DFT results

Compound  Case  Theory  Remark  Result
amorphous SiO$_{2}$ surface bearing 4.1 OH groups per nm²  MoF6 adsorbed on a full inhibitor layer of acetic acid (bound by AcOH + OH* → C2H3O2* + H2O; 3.4 per nm²), less one molecule per cell,, 1.45 nm² slab cell, gas phase at 10 Pa  transition-state theory on rev-vdW-DF2//r2SCAN+rVV10  not checked against measurements; one patch of a glass that a learned potential made; the slab has a lower form; with estimated vibrations  log10(θ) at adsorption-desorption equilibrium for the intact molecule, 400 °C, reactions ignored -12.5
amorphous Al$_{2}$O$_{3}$ surface bearing 7.2 OH groups per nm²  MoO2Cl2 adsorbed on a full inhibitor layer of 2,2,6,6-tetramethyl-3,5-heptanedione (enol) (bound by Hthd + OH* → C11H19O2* + H2O; 1.8 per nm²), less one molecule per cell,, 1.11 nm² slab cell, gas phase at 10 Pa  transition-state theory on r2SCAN+rVV10  not checked against measurements; one patch of a glass that a learned potential made; the slab has a lower form; with estimated vibrations  log10(θ) at adsorption-desorption equilibrium for the intact molecule, 400 °C, reactions ignored -1.2
bare Pt(111) surface  tetrakis(dimethylamido)hafnium adsorbed on a full inhibitor layer of 3-hexyne (bound by hexyne → C6H9* + ½ H2; 3.0 per nm²), less one molecule per cell,, 1.67 nm² slab cell, gas phase at 10 Pa  transition-state theory on r2SCAN+rVV10  not checked against measurements; with estimated vibrations  log10(θ) at adsorption-desorption equilibrium for the intact molecule, 250 °C, reactions ignored -5.1
bare Ru(0001) surface  tricarbonyl(2,3-dimethylbutadiene)ruthenium adsorbed on a full inhibitor layer of (dimethylamino)trimethylsilane (bound by SiMe3(NMe2) → SiC5H14N* + ½ H2; 1.9 per nm²), less one molecule per cell,, 1.57 nm² slab cell, gas phase at 10 Pa  transition-state theory on r2SCAN+rVV10  not checked against measurements; with estimated vibrations  log10(θ) at adsorption-desorption equilibrium for the intact molecule, 250 °C, reactions ignored 0.0
a-Si$_{3}$N$_{4}$ with 4.3 NH$_{2}$/nm² and 4.3 NH/nm²  tetrakis(dimethylamido)hafnium adsorbed on a full inhibitor layer of butyltrihydroxysilane (bound by Si(nBu)(OH)3 + NH2* → SiC4H11O3* + NH3; 3.4 per nm²), less one molecule per cell,, 1.16 nm² slab cell, gas phase at 10 Pa  transition-state theory on HSE06-D3(BJ)//r2SCAN+rVV10  not checked against measurements; one patch of a glass that a learned potential made; the reference layer relaxed to a lower form; the slab has a lower form; with estimated vibrations  log10(θ) at adsorption-desorption equilibrium for the intact molecule, 250 °C, reactions ignored -3.9
bare Co(0001)  tricarbonyl(trimethylenemethane)ruthenium adsorbed on a full inhibitor layer of acetylacetone (enol) (bound by Hacac → C5H7O2* + ½ H2; 2.7 per nm²), less one molecule per cell,, 1.47 nm² cell, gas at 10 Pa  transition-state theory on r2SCAN+rVV10  not checked against measurements; the inhibitors move aside, over an unknown barrier; with estimated vibrations  log10(θ) at adsorption-desorption equilibrium for the intact molecule, 250 °C, reactions ignored 0.0
bare Mo(110) surface  Mo(C6H6)2 adsorbed, 1.12 nm² slab cell, gas phase at 10 Pa  transition-state theory on rev-vdW-DF2//r2SCAN+rVV10  this method missed its lab check on desorption; a structure isn't fully relaxed; crowded by its periodic images; the adsorbed molecule has a nearly broken bond  log10(θ) at adsorption-desorption equilibrium for the intact molecule, 250 °C, reactions ignored 0.0
Si(100)-(2×1) with H-Si-Si-H surface dimers (one H per dimer atom)  aniline adsorbed, 1.18 nm² slab cell, gas phase at 10 Pa  transition-state theory on optB88-vdW//r2SCAN+rVV10  not checked against measurements  log10(θ) at adsorption-desorption equilibrium for the intact molecule, 250 °C, reactions ignored -8.0
pristine TiN(100)  Mo(C6H6)2 adsorbed on a full inhibitor layer of butanethiol (bound by BuSH → C4H9S* + ½ H2; 5.6 per nm²), less one molecule per cell,, 1.78 nm² slab cell, gas phase at 10 Pa  transition-state theory on rev-vdW-DF2//r2SCAN+rVV10  not checked against measurements; a structure isn't fully relaxed; the reference layer relaxed to a lower form; with estimated vibrations  log10(θ) at adsorption-desorption equilibrium for the intact molecule, 250 °C, reactions ignored -8.3
amorphous HfO$_{2}$ surface bearing 6.7 OH groups per nm²  H2 adsorbed on a full inhibitor layer of acetic acid (bound by AcOH + OH* → C2H3O2* + H2O; 6.7 per nm²), 1.19 nm² slab cell, gas phase at 10 Pa  transition-state theory on ωB97M-V//r2SCAN+rVV10  r2SCAN+rVV10 missed its lab check on layers' densities and losses; one patch of a glass that a learned potential made  log10(θ) at adsorption-desorption equilibrium for the intact molecule, 250 °C, reactions ignored -7.1
amorphous TiO$_{2}$ surface bearing 4.1 OH groups per nm²  MoCl5 adsorbed on a full inhibitor layer of acetylacetone (enol) (bound by Hacac + OH* → C5H7O2* + H2O; 2.0 per nm²), less one molecule per cell,, 1.46 nm² slab cell, gas phase at 10 Pa  transition-state theory on HSE06-D3(BJ)//r2SCAN+rVV10  not checked against measurements; one patch of a glass that a learned potential made; with estimated vibrations  log10(θ) at adsorption-desorption equilibrium for the intact molecule, 400 °C, reactions ignored -3.2
Cu$_{2}$O(100) with 5.6 bridging OH/nm² (model of native copper oxide)  MoCl5 adsorbed on a full inhibitor layer of ethanol (bound by EtOH + OH* → C2H5O* + H2O; 5.6 per nm²), 1.43 nm² slab cell, gas phase at 10 Pa  transition-state theory on HSE06-D3(BJ)//r2SCAN+rVV10  not checked against measurements; its electronic state is in doubt; the adsorbed precursor is ionized, so this holds only at about one per cell; with estimated vibrations  log10(θ) at adsorption-desorption equilibrium for the intact molecule, 400 °C, reactions ignored -7.5
bare W(110) surface  Mo(CO)6 adsorbed on a full inhibitor layer of ethanol (bound by EtOH → C2H5O* + ½ H2; 6.7 per nm²), 1.48 nm² slab cell, gas phase at 10 Pa  transition-state theory on r2SCAN+rVV10  not checked against measurements; it binds more strongly between the inhibitors; with estimated vibrations  log10(θ) at adsorption-desorption equilibrium for the intact molecule, 250 °C, reactions ignored -9.3
amorphous WO3 with 4.1 OH per nm² (a model of tungsten's native oxide), carrying the product of O-H* + MoO2Cl2 → O-MoO2Cl* + HCl  H2 adsorbed, 1.46 nm² cell, gas at 10 Pa  transition-state theory on rev-vdW-DF2//r2SCAN+rVV10  not checked against measurements; one patch of a glass that a learned potential made; the precursor's own reaction is doubtful  log10(θ) at adsorption-desorption equilibrium for the intact molecule, 250 °C, reactions ignored -7.1
bare Cu(100) surface  (dimethylamino)trimethylsilane adsorbed, 1.01 nm² slab cell, gas phase at 10 Pa  transition-state theory on optB88-vdW//r2SCAN+rVV10  not checked against measurements  log10(θ) at adsorption-desorption equilibrium for the intact molecule, 250 °C, reactions ignored -5.6
amorphous Ta$_{2}$O$_{5}$ surface bearing 4.7 OH groups per nm²  H2 adsorbed on a full inhibitor layer of trimethoxy(propyl)silane (bound by Si(nPr)(OMe)3 + H* → SiC5H13O2* + CH4O; 1.6 per nm²), 1.27 nm² slab cell, gas phase at 10 Pa  transition-state theory on HSE06-D3(BJ)//r2SCAN+rVV10  r2SCAN+rVV10 missed its lab check on layers' densities and losses; one patch of a glass that a learned potential made; the slab has a lower form  log10(θ) at adsorption-desorption equilibrium for the intact molecule, 250 °C, reactions ignored -8.2
bare TiSi$_{2}$ (C54) (001)  HfCl4 adsorbed on a full inhibitor layer of butylphosphonic acid (bound by BuPO3H2 → PC4H10O3* + H*; 3.8 per nm²), less one molecule per cell,, 1.57 nm² slab cell, gas phase at 10 Pa  transition-state theory on optB88-vdW//r2SCAN+rVV10  not checked against measurements; the slab has a lower form; with estimated vibrations  log10(θ) at adsorption-desorption equilibrium for the intact molecule, 250 °C, reactions ignored 0.0